Simulation summary

Calculations on C6 Mo1 Ta3 Ti4 [P1] with r²SCAN yield a mean distance from Mo to its 5 nearest neighbours of 2.184 Å.